formula  case  theory  remark  result
clean (0001) surface of α-quartz SiO2, reconstructed into siloxane bridges  Cl atom (bonded to Al) of intact adsorbed AlMe2Cl, coverage 0.70 per nm²  PBEsol ΔSCF on r2SCAN+rVV10 geometries  not checked against measurements  Cl 2p3/2 BE shift from gas-phase Al(CH3)2Cl Cl bonded to Al -1.36 eV
bare monoclinic ZrO2(-111)  Cl atom (in Cl3Ge; bonded to Ge, and to Zr of the surface; one of 2 alike) of reacted GeCl4 (split into Cl3Ge (on O and Zr) and Cl (on Zr)), coverage 0.75 per nm²  r2SCAN ΔSCF on r2SCAN+rVV10 geometries  not checked against measurements; other products may be lower  Cl 2p3/2 XPS chemical shift referenced to the Cl atom bonded to Ge in the free GeCl4 molecule -1.15 eV; initial-state term of ΔEB(Cl 2p3/2) relative to Cl attached to Ge in GeCl4 gas 0.12 eV; final-state component ΔE_final of the Cl 2p3/2 shift from Cl bonded to Ge in GeCl4 gas -1.27 eV
bare Ir(111)  Cl atom (bonded to 3 Ir of the surface) of the adsorbed product of the step WCl5 → WCl4* + Cl*, coverage 0.98 per nm²  RPBE ΔSCF on r2SCAN+rVV10 geometries  not checked against measurements; the product may have lower forms  ΔBE(Cl 2p3/2) vs. Cl bonded to H in HCl(g) (adsorbate-free surface work function Φ added) -3.31 eV
Si0.5Ge0.5(100) with OH and H coadsorbed at the Si and Ge sites, respectively, of every dimer, on alternate sides of the row  Cl atom (in Cl3Si; bonded to Si; one of 3 alike) of reacted SiHCl3 (split into Cl3HOSi (with OH from the slab, with no bond to the surface) and H (on Si)), coverage 0.82 per nm²  r2SCAN ΔSCF on r2SCAN+rVV10 geometries  not checked against measurements; one random arrangement of the alloy; other products may be lower  Cl 2p3/2 XPS chemical shift referenced to the Cl atom bonded to Si in the free SiHCl3 molecule -1.68 eV; initial-state term of ΔEB(Cl 2p3/2) relative to Cl attached to Si in SiHCl3 gas -0.43 eV; final-state component ΔE_final of the Cl 2p3/2 shift from Cl bonded to Si in SiHCl3 gas -1.25 eV
pristine TiN (100) facet  Cl atom (bonded to Si, and to Ti of the surface; Cl-Si 2.35 Å, Cl-surface Ti 2.52 Å; one of 2 alike) of intact adsorbed SiMeCl3, coverage 0.86 per nm²  r2SCAN ΔSCF on r2SCAN+rVV10 geometries  not checked against measurements; at best metastable, as a reacted form is lower  core-level Cl 2p3/2 binding-energy shift (relative to Cl bonded to Si in gaseous SiMeCl3, after adding the adsorbate-free surface's work function) -3.99 eV; initial-state part of the Cl 2p3/2 shift (relative to Cl bonded to Si in gaseous SiMeCl3, after adding the adsorbate-free surface's work function) -1.58 eV; final-state (screening) part of the Cl 2p3/2 shift (relative to Cl bonded to Si in gaseous SiMeCl3, after adding the adsorbate-free surface's work function) -2.41 eV
pristine monoclinic HfO2(-111)  Cl atom (bonded to Si; one of 3 alike) of intact adsorbed Si2Cl6, coverage 0.76 per nm²  HSE06 ΔSCF on r2SCAN+rVV10 geometries  not checked against measurements; at best metastable, as a reacted form is lower  Cl 2p3/2 XPS chemical shift referenced to the Cl atom bonded to Si in the free Si2Cl6 molecule -1.70 eV
pristine InAs (110) facet  Cl atom (in Cl3Ti; bonded to Ti; one of 3 alike) of the adsorbed product of the step TiCl4 → TiCl3* + Cl*, coverage 0.64 per nm²  HSE06 ΔSCF on r2SCAN+rVV10 geometries  not checked against measurements; the product may have lower forms  Cl 2p3/2 XPS chemical shift referenced to the Cl atom bonded to Ti in the free TiCl4 molecule -1.80 eV
pristine Rh(111)  Cl atom (in Cl3MoO; bonded to Mo, and to 2 Rh of the surface) of the adsorbed product of the step MoOCl4 → MoOCl3* + Cl*, coverage 1.01 per nm²  PBEsol ΔSCF on r2SCAN+rVV10 geometries  not checked against measurements; the product may have lower forms  ΔBE(Cl 2p3/2) vs. Cl bonded to Mo in MoOCl4(g) (adsorbate-free surface work function Φ added) -1.84 eV
pristine MgO (100) facet  Cl atom (in Cl3Ti; bonded to Ti; Cl-Ti 2.21 Å) of the adsorbed product of the step TiCl4 → TiCl3* + Cl*, coverage 0.71 per nm²  HSE06 ΔSCF on r2SCAN+rVV10 geometries  not checked against measurements; the product may have lower forms  Cl 2p3/2 XPS chemical shift referenced to the Cl atom bonded to Ti in the free TiCl4 molecule -2.75 eV
bare cubic TaN(100), distorted  Cl atom (bonded to Mo, and to Ta of the surface; Cl-Mo 2.42 Å, Cl-surface Ta 2.40 Å) of intact adsorbed MoOCl4, coverage 0.65 per nm²  PBEsol ΔSCF on r2SCAN+rVV10 geometries  not checked against measurements; the thin slab distorts; the surface is metastable, as it has a lower form; partly dissociated, with a bond stretched by over 18%; the slab is probably too thin, so it may be 0.4 eV off; at best metastable, as a reacted form is lower  ΔBE(Cl 2p3/2) vs. Cl bonded to Mo in MoOCl4(g) (adsorbate-free surface work function Φ added) -2.95 eV
bare anatase TiO2(101)  Cl atom (bonded to Zr) of intact adsorbed ZrCl4, coverage 0.86 per nm²  HSE06 ΔSCF on r2SCAN+rVV10 geometries  not checked against measurements  Cl 2p3/2 XPS chemical shift referenced to the Cl atom bonded to Zr in the free ZrCl4 molecule -2.55 eV
pristine Ta(110)  Cl atom (bonded to 3 Ta of the surface) of the adsorbed product of the step AlCl3 → AlCl2* + Cl*, coverage 0.81 per nm²  RPBE ΔSCF on r2SCAN+rVV10 geometries  not checked against measurements; the product may have lower forms  ΔBE(Cl 2p3/2) vs. Cl bonded to Al in AlCl3(g) (adsorbate-free surface work function Φ added) -1.94 eV
Si(100)-(2×1), with one NH2 and one H on each dimer, and every NH2 on the same side of the row  Cl atom (bonded to Si; one of 6 alike) of intact adsorbed Si2Cl6, coverage 0.85 per nm²  PBEsol ΔSCF on r2SCAN+rVV10 geometries  not checked against measurements  Cl 2p3/2 XPS chemical shift referenced to the Cl atom bonded to Si in the free Si2Cl6 molecule -2.96 eV
pristine W(110)  Cl atom (in ClSi; bonded to Si) of reacted SiCl2 (split into ClSi (on W) and Cl (on W)), coverage 0.88 per nm²  PBEsol ΔSCF on r2SCAN+rVV10 geometries  not checked against measurements; other products may be lower  ΔBE(Cl 2p3/2) vs. Cl bonded to Si in SiCl2(g) (adsorbate-free surface work function Φ added) -2.25 eV
clean CoSi2(111) with the surface stacking sequence Si/Co/Si  Cl atom (in Cl2MoO; bonded to Mo) of reacted MoOCl4 (split into Cl2MoO (on Co and Si), Cl (on Si) and Cl (on Co and Si)), coverage 0.91 per nm²  r2SCAN ΔSCF on r2SCAN+rVV10 geometries  not checked against measurements; other products may be lower  ΔBE(Cl 2p3/2) vs. Cl bonded to Mo in MoOCl4(g) (adsorbate-free surface work function Φ added) -2.77 eV; Cl 2p3/2 BE shift, initial-state part (adsorbate-free surface WF added, reference: Cl bonded to Mo in gas-phase MoOCl4) -0.66 eV; electronic relaxation part of the work-function-corrected chlorine 2p3/2 XPS shift vs. Cl attached to Mo in MoOCl4 vapour (Φ of the adsorbate-free surface added) -2.11 eV
a-InGaZnO4 with OH coverage of 6.9 nm⁻²  Cl atom (in Cl4Ta; bonded to Ta; accepting an H bond from O; one of 2 alike) of reacted TaCl5 (split into Cl4Ta (on In and O) and Cl (on Ga)), coverage 0.86 per nm²  r2SCAN ΔSCF on r2SCAN+rVV10 geometries  not checked against measurements; one small patch, and a learned potential made the glass; the surface is metastable, as it has a lower form; other products may be lower  Cl 2p3/2 CLS relative to gas-phase TaCl5 (Cl bonded to Ta, averaged over 5 atoms) -2.44 eV; initial-state contribution to the Cl 2p3/2 core-level shift relative to Cl bonded to Ta in gaseous TaCl5, a mean over 5 such atoms -1.54 eV; final-state component of the Cl 2p3/2 core-level shift (CLS) vs. Cl bonded to Ta in gas-phase TaCl5, mean of 5 such atoms -0.90 eV
pristine AlN (10-10) facet  Cl atom (in Cl3Ti; bonded to Ti, and to Al of the surface; Cl-Ti 2.55 Å, Cl-surface Al 2.26 Å) of the adsorbed product of the step TiCl4 → TiCl3* + Cl*, coverage 1.08 per nm²  PBEsol ΔSCF on r2SCAN+rVV10 geometries  not checked against measurements; the product may have lower forms  Cl 2p3/2 XPS chemical shift referenced to the Cl atom bonded to Ti in the free TiCl4 molecule -1.87 eV
bare a-Al2O3 surface  Cl atom (bonded to Al of the surface) of reacted ZrCl4 (split into Cl3Zr (on Al and O) and Cl (on Al)), coverage 0.90 per nm²  r2SCAN ΔSCF on r2SCAN+rVV10 geometries  not checked against measurements; one small patch, and a learned potential made the glass; other products may be lower  Cl 2p3/2 XPS chemical shift referenced to the Cl atom bonded to Zr in the free ZrCl4 molecule -1.76 eV; initial-state term of ΔEB(Cl 2p3/2) relative to Cl attached to Zr in ZrCl4 gas -1.08 eV; final-state component ΔE_final of the Cl 2p3/2 shift from Cl bonded to Zr in ZrCl4 gas -0.68 eV
bare (010) surface of NiSi (space group Pnma, b < a and b < c)  Cl atom (bonded to Ta, and to Ni of the surface; Cl-Ta 2.39 Å, Cl-surface Ni 2.26 Å) of intact adsorbed TaCl5, coverage 0.89 per nm²  PBEsol ΔSCF on r2SCAN+rVV10 geometries  not checked against measurements; the thin slab distorts; the surface is metastable, as it has a lower form; at best metastable, as a reacted form is lower  ΔEB(Cl 2p3/2) + Φ(adsorbate-free surface), relative to the average over 5 Cl bonded to Ta in gaseous TaCl5 -2.07 eV
pristine Co(0001)  Cl atom (bonded to Hf, and to 3 Co of the surface; one of 2 alike) of intact adsorbed HfCp2Cl2, coverage 1.19 per nm²  r2SCAN ΔSCF on r2SCAN+rVV10 geometries  not checked against measurements  core-level Cl 2p3/2 binding-energy shift (relative to Cl bonded to Hf in gaseous HfCp2Cl2, after adding the adsorbate-free surface's work function) 0.29 eV; initial-state part of the Cl 2p3/2 shift (relative to Cl bonded to Hf in gaseous HfCp2Cl2, after adding the adsorbate-free surface's work function) 2.90 eV; final-state (screening) part of the Cl 2p3/2 shift (relative to Cl bonded to Hf in gaseous HfCp2Cl2, after adding the adsorbate-free surface's work function) -2.61 eV
bare zinc-blende ZnS(110)  Cl atom (bonded to Mo; one of 2 alike) of intact adsorbed MoO2Cl2, coverage 0.82 per nm²  PBEsol ΔSCF on r2SCAN+rVV10 geometries  not checked against measurements; less sure, as electrons probably drifted into a level that the hole pulls down  Cl 2p3/2 XPS chemical shift referenced to the Cl atom bonded to Mo in the free MoO2Cl2 molecule -2.30 eV